Computed values

r2SCAN molecular dynamics gives one impact of a neutral 50 eV Kr atom on fluorinated m-HfO₂(1̄11) (18.3 F/nm²) (perpendicular incidence, target point 0.1 Å from the highest Hf, line 0.54 Å from F lying 1.8 Å above the top and 0.10 Å from Hf lying at the top, substrate at 0 K, depth zero at the host's highest atom and negative above it) (remark: one trajectory, not a mean) a projectile nearest-neighbour distance after 1.2 fs of 3.32 angstrom, a projectile nearest-neighbour distance after 7.3 fs of 2.68 angstrom, a projectile nearest-neighbour distance after 13.4 fs of 2.07 angstrom, a projectile nearest-neighbour distance after 19.8 fs of 1.63 angstrom, a projectile nearest-neighbour distance after 27.6 fs of 1.86 angstrom and a projectile nearest-neighbour distance after 36.5 fs of 2.02 angstrom. hybrid DFT (HSE06) predicts that the beryllium–scandium complex (Be_Si–Sc_Si) in 4H-silicon carbide (P6₃mc) (lowest-energy configuration for each charge state) (remark: its two charges lie on unlike sites or axes; not checked against measurements) has a (-1/-2) charge transition level above the VBM at -1.5% hydrostatic volume change of 1.371 eV, a (-1/-2) charge transition level above the VBM at +1.5% hydrostatic volume change of 1.184 eV, a Fermi level above E_V at which the stable charge state changes between -1 and -2, with -2% biaxial strain in the (001) plane of 1.765 eV, a (-1/-2) charge transition level above the VBM at -1% strain under uniaxial stress along [100], most favorable defect orientation of 1.498 eV and a (-1/-2) charge transition level above the VBM at +1% strain under uniaxial stress along [100], most favorable defect orientation of 1.270 eV. r2SCAN+rVV10 gives the reaction Ni* + F* + HBr(g) → NiBr* + HF(g) at a top Ni atom (originally bonded to 5 F) on NiF2(110) (1.20 nm² cell) (remark: not checked against measurements; a state may be metastable) a reaction energy ΔE for taking up the ligand of 0.01 eV. HSE06 on r2SCAN geometries predicts that an O atom (bonded to 3 In and 1 Ga; 2.47 Å from the defect) at an O vacancy with one H 2.6 Å away (charge -1; as H on metal; the missing O was bonded to 2 In and 1 Ga; the metals nearest to the vacant site are In at 1.4 Å, In at 1.9 Å, Ga at 2.2 Å, In at 3.4 Å and In at 3.4 Å) in amorphous In-Ga oxide (In:Ga = 2:1) (remark: such values missed their lab check; a learned potential made the glass; metals trap two of the electrons, and in HSE06 such forms are almost never as stable as charge +1; the sign means little, as η is near 1) has a C_Q(¹⁷O) of -1.65 MHz. DFT (r2SCAN) predicts that the beryllium–indium complex (Be_Ga–In_Ga) in beta-gallia (C2/m) (-1 charge state, on two gallium sites, the first with 4 oxygen neighbors at 1.84–1.87 Å, the second with 6 at 1.94–2.07 Å) (remark: such values missed their lab check) has a ΔE_B(O 1s) w.r.t. perfect bulk (initial-state approx., 1 atom, 3.2 Å from defect center) of -0.31 eV and a ΔE_B(O 1s) w.r.t. perfect bulk (initial-state approx., 1 atom, 3.8 Å from defect center) of -0.34 eV. r2SCAN ΔSCF on r2SCAN+rVV10 geometries predicts that a Ga atom (bonded to 3 C, and to O of the surface) of intact adsorbed GaEt3 on pristine MgO (100) facet (θ = 0.71 nm⁻²) (remark: not checked against measurements) has a ΔE_B(Ga 2p3/2) referenced to Ga bonded to 3 C in gas-phase Ga(C2H5)3 of -2.08 eV, an initial-state part of the Ga 2p3/2 shift (relative to Ga bonded to 3 C in gaseous GaEt3) of -1.05 eV and a final-state (screening) part of the Ga 2p3/2 shift (relative to Ga bonded to 3 C in gaseous GaEt3) of -1.03 eV. DFT (r2SCAN) gives interstitial F in amorphous In-Ga-Zn oxide (In:Ga:Zn = 4:2:3) (at a site where it rests at charge -1 as a fluoride ion, with F bonded to Zn at 2.05 Å, In at 2.19 Å, In at 2.31 Å, Fermi level at the conduction band minimum, against ½F2) (remark: a learned potential made the glass; not checked against measurements; one site in one model; includes a lasting rearrangement of the glass) an E_f (q = -1) of -3.87 eV. DFT (r2SCAN) gives Mg on Si's site next to Ti on Si's site in β-Si3N4 (P63/m) (net spin 0 μB at charge -2 and 1 μB at charge -3) (remark: the pair isn't bound at some charges; such values missed their lab check) a spectral width of the emission at T = 0 K (h⁺ capture, initial q = -3) of 0.56 eV.